Relaxed structures from a DFT study of Fe on Hf's site in HfZrO4 (P-1)

They can include metastable forms and reference structures, such as a clean host or a free molecule. Learned potentials proposed many of the starting structures, and made any amorphous part.

A periodic cell (FeHf11O48Zr12, charge +3, atomic moments summing to 1 μB), relaxed in r2SCAN with forces of up to 0.45 eV/Å left:
72
Lattice="-6.0065 5.1987 -5.2178 -6.0416 -5.2094 -5.2139 -3.3502 0.0228 10.493" pbc="T T T"
O -8.544 -0.844 -7.041
Zr -10.246 0.191 -6.693
Hf -7.291 -2.347 -6.26
Hf -7.36 2.787 -6.33
O -9.082 1.719 -6.038
O -10.91 -1.251 -5.307
O -6.109 -3.895 -5.069
O -11.397 1.294 -5.063
O -6.268 1.272 -5.114
O -8.117 -1.668 -4.447
O -8.129 3.495 -4.444
Hf -9.818 -2.768 -4.068
Hf -9.825 2.409 -4.143
Zr -12.054 -0.211 -3.658
Zr -6.976 -0.172 -3.724
O -8.638 0.89 -3.433
O -5.424 -2.49 -2.906
O -10.439 -1.324 -2.666
O -5.341 3.873 -2.723
O -5.776 1.303 -2.459
O -10.909 1.375 -2.468
O -5.961 -3.779 -2.38
O -2.55 -0.912 -1.832
O -7.492 -0.837 -1.804
O -7.6 4.381 -1.782
O -12.761 -0.848 -1.731
Zr -14.532 0.152 -1.478
Zr -9.346 0.231 -1.476
Zr -4.132 0.337 -1.421
Hf -6.455 2.833 -1.057
Hf -6.576 -2.373 -0.864
O -8.175 1.761 -0.783
O -8.248 -3.442 -0.695
O -2.953 1.752 -0.744
O -4.932 -1.227 -0.159
O -10.012 -1.242 -0.036
O -10.513 1.304 0.133
O -5.321 1.352 0.168
O -7.211 3.498 0.823
O -12.361 -1.697 0.879
O -7.249 -1.711 0.933
Hf -8.922 2.403 1.124
Hf -8.992 -2.819 1.199
Zr -11.131 -0.19 1.543
Zr -0.93 -0.233 1.488
Zr -6.013 -0.147 1.56
O -13.074 0.938 1.669
O -7.746 0.91 1.85
O -2.601 0.932 1.836
O -7.777 -4.307 1.872
O -4.423 -1.325 2.494
O -9.568 3.866 2.535
O -9.586 -1.337 2.593
O -10.118 -3.858 2.812
O -10.076 1.367 2.753
O -4.917 1.385 2.781
O -6.699 -0.823 3.502
Zr -3.347 0.25 3.745
Zr -8.439 0.25 3.77
Hf -5.495 -2.347 4.1
Hf -5.552 2.837 4.2
O -7.28 -3.411 4.361
O -7.282 1.784 4.48
O -9.156 3.923 5.15
O -9.021 -1.283 5.234
O -4.071 -1.252 5.162
O -4.505 1.308 5.414
Fe -7.851 -2.904 5.991
O -6.451 -1.836 6.066
Hf -8.039 2.419 6.36
Zr -5.161 -0.188 6.796
O -6.893 0.861 7.078

A periodic cell (FeHf11O48Zr12, charge +3, atomic moments summing to 4.7 μB), relaxed in r2SCAN with forces of up to 0.43 eV/Å left:
72
Lattice="-6.0065 5.1987 -5.2178 -6.0416 -5.2094 -5.2139 -3.3502 0.0228 10.493" pbc="T T T"
O -8.523 -0.865 -7.02
Zr -10.228 0.173 -6.678
Hf -7.303 -2.344 -6.264
Hf -7.357 2.797 -6.328
O -9.07 1.712 -6.046
O -10.908 -1.265 -5.301
O -6.127 -3.891 -5.087
O -11.392 1.284 -5.064
O -6.278 1.326 -5.098
O -8.143 3.504 -4.452
O -8.132 -1.692 -4.433
Hf -9.827 -2.777 -4.067
Hf -9.836 2.411 -4.143
Zr -12.05 -0.213 -3.654
Zr -6.987 -0.175 -3.739
O -8.652 0.889 -3.445
O -5.413 -2.476 -2.869
O -10.441 -1.328 -2.665
O -5.339 3.883 -2.723
O -5.778 1.302 -2.466
O -10.912 1.372 -2.464
O -5.941 -3.773 -2.399
O -2.554 -0.91 -1.841
O -7.494 -0.837 -1.809
O -7.599 4.381 -1.785
O -12.77 -0.868 -1.739
Zr -14.535 0.151 -1.498
Zr -9.345 0.228 -1.48
Zr -4.145 0.329 -1.425
Hf -6.455 2.832 -1.058
Hf -6.568 -2.375 -0.878
O -8.17 1.762 -0.79
O -8.247 -3.444 -0.701
O -2.964 1.738 -0.747
O -4.929 -1.233 -0.157
O -10.007 -1.256 -0.042
O -10.486 1.297 0.141
O -5.333 1.339 0.168
O -7.207 3.498 0.815
O -12.378 -1.656 0.893
O -7.243 -1.713 0.925
Hf -8.908 2.406 1.118
Hf -8.983 -2.826 1.194
Zr -0.945 -0.23 1.489
Zr -11.069 -0.202 1.566
Zr -6.02 -0.153 1.568
O -12.957 0.868 1.762
O -2.61 0.926 1.84
O -7.775 -4.316 1.86
O -7.746 0.912 1.851
O -4.427 -1.33 2.499
O -9.571 3.866 2.533
O -9.558 -1.347 2.589
O -10.116 -3.86 2.802
O -10.072 1.364 2.762
O -4.924 1.386 2.787
O -6.704 -0.827 3.522
Zr -3.347 0.252 3.745
Zr -8.446 0.267 3.785
Hf -5.49 -2.353 4.107
Hf -5.553 2.843 4.195
O -7.264 -3.446 4.358
O -7.281 1.792 4.499
O -4.06 -1.251 5.158
O -9.126 -1.184 5.201
O -9.16 3.943 5.151
O -4.511 1.315 5.415
Fe -7.908 -2.873 5.929
O -6.433 -1.831 6.067
Hf -8.061 2.424 6.365
Zr -5.162 -0.185 6.791
O -6.894 0.873 7.064

A periodic cell (FeHf11O48Zr12, charge +3, atomic moments summing to 2.9 μB), relaxed in r2SCAN with forces of up to 0.37 eV/Å left:
72
Lattice="-6.0065 5.1987 -5.2178 -6.0416 -5.2094 -5.2139 -3.3502 0.0228 10.493" pbc="T T T"
O -8.589 -0.871 -7.102
Zr -10.299 0.184 -6.677
Hf -7.363 -2.365 -6.315
Hf -7.35 2.776 -6.325
O -9.067 1.685 -6.033
O -10.926 -1.284 -5.314
O -6.244 1.241 -5.125
O -11.384 1.28 -5.053
O -6.159 -3.835 -4.987
O -8.134 -1.681 -4.49
O -8.125 3.47 -4.454
Hf -9.826 -2.801 -4.103
Hf -9.801 2.376 -4.121
Zr -6.875 -0.28 -3.709
Zr -12.059 -0.214 -3.661
O -8.607 0.871 -3.423
O -5.355 -1.751 -2.881
O -10.46 -1.344 -2.69
O -5.345 3.799 -2.729
O -5.792 1.258 -2.477
O -10.927 1.36 -2.46
O -6.101 -4.104 -2.24
O -7.59 -0.894 -1.805
O -2.525 -0.931 -1.845
O -7.639 4.315 -1.799
O -12.778 -0.846 -1.738
Zr -9.341 0.223 -1.507
Zr -4.19 0.22 -1.487
Zr -14.514 0.201 -1.445
Hf -6.43 2.779 -1.071
Hf -6.508 -2.404 -1.019
O -2.995 1.701 -0.788
O -8.171 1.756 -0.792
O -8.22 -3.473 -0.715
O -4.918 -1.275 -0.151
O -10.035 -1.239 -0.057
O -10.526 1.322 0.143
O -5.335 1.306 0.135
O -7.242 -1.7 0.838
O -12.413 -1.638 0.837
O -7.223 3.511 0.803
Hf -8.926 2.418 1.113
Hf -8.942 -2.789 1.157
Zr -11.145 -0.182 1.524
Zr -6.016 -0.199 1.52
Zr -0.914 -0.238 1.48
O -7.74 0.918 1.823
O -2.611 0.917 1.824
O -13.16 1.139 1.784
O -7.748 -4.258 1.911
O -9.617 -1.318 2.537
O -4.425 -1.337 2.498
O -9.543 3.877 2.537
O -10.077 1.369 2.74
O -10.098 -3.861 2.825
O -4.928 1.378 2.766
O -6.739 -0.872 3.443
Zr -8.447 0.257 3.719
Zr -3.381 0.27 3.73
Hf -5.515 -2.366 4.108
Hf -5.555 2.849 4.175
O -7.309 -3.392 4.48
O -7.266 1.764 4.46
O -9.041 -1.304 5.14
O -9.158 3.944 5.145
O -4.082 -1.242 5.152
O -4.488 1.332 5.398
O -6.451 -1.721 6.028
Fe -7.949 -2.687 6.086
Hf -8.046 2.394 6.35
Zr -5.116 -0.161 6.804
O -6.851 0.896 7.065

A periodic cell (FeHf11O48Zr12, charge -3, atomic moments summing to 3.1 μB), relaxed in r2SCAN:
72
Lattice="-6.0065 5.1987 -5.2178 -6.0416 -5.2094 -5.2139 -3.3502 0.0228 10.493" pbc="T T T"
O -8.512 -0.863 -7.013
Zr -10.243 0.294 -6.791
Hf -7.327 -2.387 -6.31
Hf -7.317 2.848 -6.294
O -9.018 1.764 -5.996
O -10.937 -1.244 -5.336
O -6.424 -3.949 -5.221
O -11.347 1.325 -5.061
O -6.241 1.313 -5.096
O -8.14 -1.727 -4.422
O -8.058 3.496 -4.405
Hf -9.83 -2.803 -4.155
Hf -9.763 2.406 -4.105
Zr -6.862 -0.277 -3.704
Zr -12.039 -0.194 -3.694
O -8.609 0.889 -3.402
O -10.463 -1.345 -2.729
O -5.295 3.851 -2.73
O -5.35 -1.283 -2.63
O -10.928 1.36 -2.465
O -5.825 1.387 -2.492
O -5.974 -3.923 -2.394
O -12.766 -0.868 -1.783
O -7.679 -0.913 -1.798
O -2.482 -0.842 -1.791
O -7.641 4.314 -1.799
Zr -9.355 0.238 -1.502
Zr -4.248 0.216 -1.528
Hf -6.433 -2.38 -1.09
Hf -6.441 2.857 -1.095
O -8.194 -3.45 -0.791
O -8.15 1.739 -0.784
O -3.082 1.795 -0.844
O -10.035 -1.267 -0.116
O -4.868 -1.259 -0.069
O -10.472 1.303 0.15
O -5.377 1.288 0.117
O -12.333 -1.753 0.837
O -7.221 -1.713 0.812
O -7.192 3.483 0.819
Hf -8.955 -2.797 1.092
Hf -8.916 2.41 1.109
Zr -6.021 -0.212 1.534
Zr -0.818 -0.126 1.495
Zr -11.203 -0.18 1.575
O -7.772 -4.314 1.78
O -12.884 0.837 1.838
O -7.746 0.902 1.808
O -2.645 0.894 1.781
O -9.545 -1.331 2.508
O -4.443 -1.342 2.52
O -9.546 3.866 2.524
O -10.062 -3.794 2.715
O -4.941 1.377 2.734
O -10.048 1.392 2.777
O -6.748 -0.844 3.438
Zr -8.495 0.242 3.749
Zr -3.332 0.243 3.704
Zr -8.495 -4.906 3.758
Hf -5.568 2.842 4.146
Hf -5.622 -2.368 4.208
O -7.279 -3.464 4.356
O -7.279 1.762 4.441
O -3.945 -1.254 5.12
O -9.203 -1.177 5.103
O -9.076 3.957 5.144
O -4.478 1.294 5.331
O -6.277 -1.674 6.031
Fe -8.062 -2.808 6.364
Hf -8.03 2.421 6.354
Zr -5.145 -0.225 6.748
O -6.876 0.902 7.05

A periodic cell (FeHf11O48Zr12, charge +2, atomic moments summing to 3.9 μB), relaxed in r2SCAN with forces of up to 0.28 eV/Å left:
72
Lattice="-6.0065 5.1987 -5.2178 -6.0416 -5.2094 -5.2139 -3.3502 0.0228 10.493" pbc="T T T"
O -8.518 -0.871 -6.993
Zr -10.202 0.207 -6.719
Hf -7.283 -2.338 -6.252
Hf -7.353 2.796 -6.318
O -9.063 1.729 -6.008
O -10.912 -1.259 -5.311
O -6.105 -3.889 -5.079
O -11.396 1.299 -5.066
O -6.28 1.339 -5.093
O -8.127 -1.695 -4.409
O -8.131 3.511 -4.434
Hf -9.831 -2.767 -4.071
Hf -9.829 2.41 -4.14
Zr -12.053 -0.209 -3.667
Zr -6.986 -0.166 -3.746
O -8.653 0.889 -3.435
O -5.421 -2.47 -2.887
O -10.447 -1.32 -2.672
O -5.35 3.857 -2.724
O -5.778 1.295 -2.458
O -10.915 1.379 -2.465
O -5.965 -3.774 -2.388
O -2.543 -0.899 -1.822
O -7.493 -0.83 -1.805
O -7.595 4.391 -1.781
O -12.772 -0.865 -1.748
Zr -14.532 0.161 -1.495
Zr -9.352 0.229 -1.472
Zr -4.135 0.336 -1.42
Hf -6.448 2.838 -1.062
Hf -6.573 -2.371 -0.878
O -8.172 1.766 -0.796
O -8.25 -3.436 -0.71
O -2.962 1.752 -0.743
O -4.931 -1.227 -0.157
O -10.016 -1.256 -0.057
O -10.493 1.298 0.138
O -5.334 1.344 0.165
O -7.213 3.502 0.815
O -12.34 -1.748 0.883
O -7.253 -1.71 0.919
Hf -8.921 2.402 1.114
Hf -9.003 -2.813 1.189
Zr -0.924 -0.223 1.489
Zr -11.169 -0.193 1.56
Zr -6.027 -0.153 1.561
O -12.974 0.819 1.81
O -7.749 0.913 1.833
O -2.611 0.923 1.827
O -7.775 -4.299 1.86
O -4.427 -1.319 2.495
O -9.572 3.87 2.529
O -9.578 -1.343 2.577
O -10.114 -3.854 2.809
O -10.068 1.372 2.764
O -4.922 1.389 2.778
O -6.719 -0.833 3.489
Zr -3.345 0.253 3.738
Zr -8.467 0.26 3.769
Hf -5.5 -2.338 4.107
Hf -5.562 2.838 4.198
O -7.24 -3.462 4.386
O -7.29 1.776 4.477
O -4.046 -1.255 5.146
O -9.15 3.948 5.149
O -9.147 -1.16 5.193
O -4.505 1.292 5.405
Fe -7.816 -2.946 6.005
O -6.407 -1.811 6.047
Hf -8.038 2.419 6.363
Zr -5.175 -0.204 6.782
O -6.904 0.849 7.077

A periodic cell (FeHf11O48Zr12, charge +2), relaxed in r2SCAN with forces of up to 0.68 eV/Å left:
72
Lattice="-6.0065 5.1987 -5.2178 -6.0416 -5.2094 -5.2139 -3.3502 0.0228 10.493" pbc="T T T"
O -8.533 -0.844 -7.022
Zr -10.229 0.207 -6.711
Hf -7.269 -2.352 -6.255
Hf -7.349 2.798 -6.329
O -9.077 1.734 -6.031
O -10.91 -1.245 -5.311
O -6.142 -3.9 -5.059
O -11.396 1.298 -5.059
O -6.272 1.284 -5.112
O -8.112 -1.678 -4.431
O -8.121 3.49 -4.433
Hf -9.819 -2.767 -4.072
Hf -9.826 2.411 -4.135
Zr -12.057 -0.209 -3.656
Zr -6.971 -0.174 -3.731
O -8.641 0.886 -3.436
O -5.392 -2.469 -2.924
O -10.434 -1.326 -2.669
O -5.341 3.863 -2.724
O -5.783 1.302 -2.461
O -10.91 1.371 -2.461
O -5.981 -3.795 -2.361
O -2.542 -0.897 -1.813
O -7.488 -0.839 -1.807
O -7.595 4.388 -1.778
O -12.753 -0.846 -1.729
Zr -14.514 0.191 -1.465
Zr -9.352 0.233 -1.474
Zr -4.13 0.343 -1.425
Hf -6.452 2.837 -1.058
Hf -6.58 -2.377 -0.866
O -8.165 1.756 -0.791
O -2.964 1.772 -0.755
O -8.263 -3.435 -0.708
O -4.935 -1.227 -0.166
O -10.019 -1.251 -0.043
O -10.496 1.293 0.134
O -5.321 1.35 0.165
O -7.2 3.484 0.827
O -12.352 -1.725 0.887
O -7.252 -1.721 0.934
Hf -8.925 2.407 1.119
Hf -9.005 -2.826 1.198
Zr -11.161 -0.183 1.545
Zr -0.919 -0.222 1.48
Zr -6.022 -0.152 1.559
O -13.041 0.914 1.711
O -7.786 -4.325 1.846
O -7.754 0.906 1.839
O -2.614 0.919 1.821
O -4.433 -1.326 2.489
O -9.572 3.865 2.531
O -9.585 -1.333 2.588
O -10.105 -3.845 2.816
O -10.075 1.369 2.756
O -4.921 1.39 2.774
O -6.692 -0.796 3.496
Zr -3.356 0.242 3.74
Zr -8.448 0.243 3.77
Hf -5.542 -2.355 4.131
Hf -5.556 2.834 4.2
O -7.303 -3.39 4.356
O -7.292 1.787 4.473
O -4.032 -1.262 5.138
O -9.146 3.931 5.148
O -9.033 -1.261 5.231
O -4.513 1.291 5.408
Fe -7.876 -2.903 6.046
O -6.374 -1.822 6.062
Hf -8.037 2.417 6.358
Zr -5.184 -0.237 6.771
O -6.905 0.852 7.076

A periodic cell (FeHf11O48Zr12, charge -3, atomic moments summing to 3.1 μB), relaxed in r2SCAN with forces of up to 0.14 eV/Å left:
72
Lattice="-6.0065 5.1987 -5.2178 -6.0416 -5.2094 -5.2139 -3.3502 0.0228 10.493" pbc="T T T"
O -8.515 -0.855 -6.986
Zr -10.249 0.25 -6.73
Hf -7.361 -2.386 -6.315
Hf -7.336 2.828 -6.279
O -9.049 1.751 -5.988
O -10.939 -1.256 -5.307
O -6.544 -3.981 -5.246
O -6.25 1.278 -5.083
O -11.358 1.3 -5.041
O -8.144 -1.743 -4.395
O -8.059 3.463 -4.382
Hf -9.83 -2.825 -4.133
Hf -9.772 2.393 -4.083
Zr -6.867 -0.292 -3.687
Zr -12.051 -0.206 -3.662
O -8.616 0.869 -3.392
O -10.473 -1.365 -2.705
O -5.269 3.843 -2.697
O -5.411 -1.257 -2.573
O -10.929 1.349 -2.453
O -5.837 1.39 -2.484
O -5.906 -3.895 -2.368
O -7.719 -0.933 -1.772
O -2.489 -0.848 -1.763
O -7.61 4.321 -1.765
O -12.764 -0.871 -1.74
Zr -9.365 0.224 -1.49
Zr -4.26 0.191 -1.52
Zr -14.527 0.253 -1.444
Hf -6.437 -2.374 -1.068
Hf -6.443 2.832 -1.069
O -8.197 -3.452 -0.779
O -8.16 1.735 -0.774
O -3.119 1.806 -0.843
O -10.039 -1.285 -0.089
O -4.868 -1.275 -0.038
O -5.386 1.267 0.134
O -10.477 1.278 0.16
O -12.325 -1.779 0.874
O -7.218 -1.736 0.85
O -7.177 3.439 0.86
Hf -8.952 -2.826 1.111
Hf -8.923 2.399 1.128
Zr -0.8 -0.149 1.523
Zr -11.165 -0.212 1.578
Zr -6.026 -0.22 1.56
O -7.791 -4.361 1.769
O -7.763 0.873 1.821
O -2.635 0.886 1.803
O -12.836 0.811 1.888
O -4.438 -1.351 2.544
O -9.552 -1.335 2.517
O -9.559 3.846 2.551
O -10.074 -3.796 2.714
O -4.94 1.364 2.745
O -10.05 1.371 2.794
O -6.726 -0.813 3.482
Zr -3.322 0.231 3.722
Zr -8.498 0.218 3.778
O -7.298 -3.408 4.246
Hf -5.61 -2.359 4.222
Hf -5.569 2.82 4.167
O -7.292 1.76 4.452
O -3.898 -1.26 5.132
O -9.236 -1.21 5.109
O -9.095 3.896 5.164
O -4.487 1.273 5.339
Fe -8.143 -3.439 6.089
O -6.203 -1.744 6.056
Hf -8.041 2.408 6.369
Zr -5.159 -0.253 6.759
O -6.895 0.862 7.047

A periodic cell (FeHf23O96Zr24, charge -2, atomic moments summing to 3.9 μB), relaxed in r2SCAN:
144
Lattice="4.2063 -10.4216 -5.2528 -4.2767 -10.3946 5.2606 -6.9153 -0.0147 -10.4522" pbc="T T T"
Zr -3.554 -10.594 -14.183
O -2.595 -9.153 -12.877
O -4.345 -11.32 -12.258
O -4.335 -6.126 -12.26
Zr -0.921 -10.17 -12.023
Hf -3.156 -12.804 -11.555
Hf -3.121 -7.623 -11.573
O -4.872 -13.887 -11.253
O -4.872 -8.678 -11.254
O -6.793 -16.838 -10.596
O -6.721 -11.687 -10.557
O -1.586 -11.698 -10.583
O -6.706 -6.494 -10.562
O -6.657 -1.297 -10.559
O -2.032 -9.132 -10.325
O -3.907 -12.154 -9.648
O -3.889 -6.958 -9.65
Fe -5.603 -18.409 -9.412
Hf -5.628 -13.236 -9.355
Hf -5.611 -8.029 -9.358
Hf -0.469 -8.033 -9.375
Hf -5.594 -2.826 -9.362
Zr -2.739 -15.87 -8.956
Zr -7.822 -15.889 -8.915
Zr -7.847 -10.632 -8.909
Zr -2.705 -10.64 -8.946
Zr -7.828 -5.436 -8.919
Zr -2.693 -5.448 -8.945
O 0.695 -9.551 -8.674
O -4.434 -9.54 -8.654
O -4.423 -4.347 -8.659
O -4.46 -14.739 -8.647
O -1.124 -11.767 -7.968
O -1.102 -6.571 -7.96
O -6.297 -16.964 -7.889
O -6.253 -11.769 -7.945
O -6.245 -6.566 -7.948
O -6.222 -1.378 -7.945
O -6.767 -14.256 -7.703
O -1.614 -14.246 -7.722
O -6.74 -9.06 -7.71
O -1.606 -9.061 -7.72
O -6.731 -3.858 -7.713
O -3.434 -16.479 -7.006
O -8.563 -11.289 -6.995
O -3.428 -11.287 -7.019
O 1.705 -11.291 -7.039
O -8.551 -6.07 -7.011
O -3.405 -6.087 -7.019
Zr -0.022 -10.19 -6.75
Zr -5.193 -15.419 -6.744
Zr -5.168 -10.188 -6.731
Zr -5.147 -4.99 -6.736
Hf -2.282 -18.001 -6.317
Hf -7.398 -12.797 -6.293
Hf -2.27 -12.805 -6.312
Hf -7.411 -7.59 -6.263
Hf -2.242 -7.598 -6.311
O -9.102 -8.666 -6.065
O 1.143 -8.658 -6.056
O -3.991 -19.071 -6.007
O -9.115 -13.882 -6.003
O -3.986 -13.872 -6.023
O -3.954 -8.679 -6.024
O -3.941 -3.474 -6.026
O -5.833 -16.899 -5.303
O -0.711 -16.893 -5.347
O -5.829 -11.693 -5.332
O -0.695 -11.689 -5.345
O -5.751 -6.484 -5.34
O -0.68 -6.485 -5.345
O -6.305 -14.344 -5.092
O -1.165 -14.333 -5.106
O -6.277 -9.133 -5.096
O -1.162 -9.137 -5.108
O -6.267 -3.926 -5.099
O -1.129 -3.931 -5.112
O -3.023 -17.352 -4.407
O -8.138 -12.174 -4.385
O -3.017 -12.149 -4.409
O 2.128 -12.137 -4.437
O -2.989 -6.952 -4.407
O 2.116 -6.95 -4.433
O -8.057 -6.913 -4.418
O -2.973 -1.749 -4.41
Hf -4.745 -13.218 -4.128
Hf 0.419 -13.214 -4.144
Hf -4.724 -8.018 -4.129
Hf 0.416 -8.027 -4.146
Hf -4.705 -2.81 -4.132
Zr -1.834 -15.835 -3.695
Zr -7.006 -10.604 -3.67
Zr -1.82 -10.634 -3.701
Zr -1.801 -5.426 -3.705
O -3.567 -14.73 -3.417
O 1.564 -14.738 -3.449
O -8.686 -9.567 -3.372
O -3.549 -9.534 -3.421
O 1.57 -9.543 -3.445
O -3.531 -4.328 -3.424
O -0.25 -16.968 -2.74
O -5.364 -11.762 -2.705
O -0.241 -11.767 -2.727
O -5.337 -6.554 -2.709
O -0.229 -6.566 -2.73
O -0.762 -19.451 -2.519
O -5.871 -14.254 -2.472
O -0.738 -14.254 -2.486
O -0.731 -9.054 -2.49
O -5.849 -9.041 -2.474
O -0.706 -3.849 -2.492
O -2.559 -16.484 -1.786
O -2.54 -11.28 -1.778
O -2.524 -6.071 -1.781
O -7.664 -11.283 -1.743
Zr -4.277 -15.388 -1.496
Zr 0.837 -15.388 -1.502
Zr -4.278 -10.187 -1.505
Zr 0.872 -10.183 -1.52
Zr -4.257 -4.967 -1.5
Zr 0.89 -4.985 -1.528
Hf -1.36 -18.008 -1.053
Hf -6.5 -12.788 -1.058
Hf -1.365 -12.795 -1.068
Hf -1.355 -7.592 -1.077
Hf -1.325 -2.373 -1.069
O -3.091 -13.863 -0.787
O -3.082 -8.659 -0.799
O -3.052 -3.45 -0.795
O -4.931 -11.681 -0.083
O -0.397 -19.567 0.058
O -0.284 -14.306 0.138
O -5.398 -9.124 0.133
O -0.275 -9.121 0.128
O -0.247 -3.923 0.12
O -2.123 -12.14 0.827
O -2.109 -6.94 0.82
Hf -3.831 -13.226 1.125
Hf -3.831 -8.014 1.108
Zr -6.053 -10.621 1.555
O -2.666 -14.736 1.82
O -2.669 -9.534 1.799
O -4.48 -11.758 2.531
Zr -3.38 -10.136 3.766

A periodic cell (FeHf23O96Zr24, atomic moments summing to 3.9 μB), relaxed in r2SCAN:
144
Lattice="4.2063 -10.4216 -5.2528 -4.2767 -10.3946 5.2606 -6.9153 -0.0147 -10.4522" pbc="T T T"
Zr -3.563 -10.611 -14.138
O -2.635 -9.207 -12.802
O -4.358 -11.341 -12.266
O -4.31 -6.114 -12.26
Zr -0.964 -10.158 -11.997
Hf -3.158 -12.808 -11.553
Hf -3.124 -7.632 -11.569
O -4.868 -13.892 -11.256
O -4.879 -8.68 -11.258
O -6.684 -16.906 -10.565
O -6.718 -11.709 -10.564
O -1.594 -11.683 -10.584
O -6.705 -6.491 -10.567
O -6.696 -1.259 -10.563
O -2.027 -9.128 -10.303
O -7.046 -19.465 -10.244
O -4.001 -17.436 -9.667
O -3.889 -6.955 -9.652
Fe -5.486 -18.437 -9.622
O -3.904 -12.169 -9.642
Hf -5.631 -13.24 -9.366
Hf -5.6 -8.033 -9.383
Hf -0.468 -8.029 -9.37
Hf -5.596 -2.823 -9.366
Zr -7.81 -15.897 -8.907
Zr -2.728 -15.822 -8.917
Zr -7.844 -10.647 -8.937
Zr -2.706 -10.643 -8.938
Zr -7.823 -5.427 -8.932
Zr -2.699 -5.442 -8.949
O -4.469 -14.779 -8.677
O -4.436 -9.547 -8.657
O 0.704 -9.537 -8.661
O -4.423 -4.327 -8.655
O -1.126 -11.786 -7.961
O -6.224 -6.567 -7.954
O -1.116 -6.568 -7.96
O -6.29 -17.03 -7.925
O -6.26 -11.778 -7.949
O -6.222 -1.379 -7.947
O -6.755 -14.274 -7.712
O -1.653 -14.282 -7.741
O -6.738 -9.059 -7.732
O -1.604 -9.064 -7.709
O -6.729 -3.857 -7.713
O 1.698 -11.308 -7.053
O -3.446 -16.5 -7.034
O -8.558 -11.283 -7.006
O -3.431 -11.289 -7.013
O -8.52 -6.065 -7
O -3.423 -6.082 -7.018
Zr -5.199 -15.433 -6.742
Zr -5.159 -10.197 -6.741
Zr -0.019 -10.193 -6.745
Zr -5.146 -4.972 -6.74
Hf -7.334 -7.592 -6.356
Hf -2.283 -18.01 -6.309
Hf -7.393 -12.807 -6.302
Hf -2.275 -12.811 -6.306
Hf -2.249 -7.597 -6.312
O -9.07 -8.641 -6.119
O -3.997 -19.079 -6.017
O -9.116 -13.867 -6.007
O -3.996 -13.886 -6.033
O -3.979 -8.664 -6.026
O 1.208 -8.702 -6.025
O -3.955 -3.451 -6.041
O -5.836 -16.893 -5.311
O -0.707 -16.895 -5.343
O -5.84 -11.68 -5.328
O -0.7 -11.69 -5.344
O -5.864 -6.473 -5.306
O -0.678 -6.489 -5.348
O -6.316 -14.335 -5.096
O -1.171 -14.335 -5.119
O -6.303 -9.117 -5.107
O -1.145 -9.127 -5.111
O -6.264 -3.918 -5.094
O -1.145 -3.926 -5.125
O 2.142 -6.944 -4.451
O -3.029 -17.343 -4.417
O -3.026 -12.151 -4.418
O -8.165 -12.126 -4.411
O 2.123 -12.139 -4.435
O -3.01 -6.938 -4.416
O -2.991 -1.717 -4.443
Hf -4.746 -13.225 -4.13
Hf 0.413 -13.215 -4.147
Hf -4.724 -8.02 -4.123
Hf 0.425 -8.024 -4.144
Hf -4.698 -2.803 -4.137
Zr -1.83 -15.832 -3.701
Zr -6.994 -10.603 -3.702
Zr -1.822 -10.634 -3.707
Zr -1.801 -5.421 -3.709
O -8.785 -9.446 -3.467
O -3.568 -14.734 -3.417
O 1.57 -14.742 -3.448
O -3.555 -9.53 -3.424
O 1.592 -9.53 -3.435
O -3.536 -4.317 -3.424
O -0.246 -16.974 -2.728
O -0.247 -11.765 -2.733
O -5.392 -11.746 -2.727
O -5.349 -6.555 -2.712
O -0.222 -6.563 -2.737
O -0.732 -14.257 -2.497
O -5.874 -14.242 -2.475
O -0.725 -9.055 -2.499
O -5.867 -9.043 -2.481
O -0.704 -3.849 -2.501
O -0.747 -19.47 -2.45
O -2.553 -16.491 -1.782
O -2.548 -11.285 -1.787
O -7.705 -11.25 -1.811
O -2.523 -6.073 -1.786
Zr -4.291 -15.381 -1.498
Zr 0.857 -15.388 -1.518
Zr -4.275 -10.182 -1.503
Zr 0.861 -10.189 -1.524
Zr -4.248 -4.977 -1.499
Zr 0.894 -4.984 -1.537
Hf -1.364 -17.978 -1.059
Hf -6.518 -12.761 -1.08
Hf -1.371 -12.804 -1.081
Hf -1.352 -7.592 -1.083
Hf -1.338 -2.382 -1.072
O -3.092 -13.871 -0.791
O -3.082 -8.657 -0.798
O -3.057 -3.456 -0.795
O -4.941 -11.677 -0.099
O -0.278 -14.347 0.12
O -0.277 -9.133 0.116
O -0.242 -3.912 0.116
O -5.395 -9.116 0.152
O -2.123 -12.149 0.818
O -2.102 -6.944 0.825
Hf -3.835 -13.234 1.112
Hf -3.819 -8.013 1.114
Zr -6.057 -10.62 1.554
O -2.66 -14.736 1.818
O -2.667 -9.543 1.798
O -4.469 -11.756 2.527
Zr -3.372 -10.19 3.736
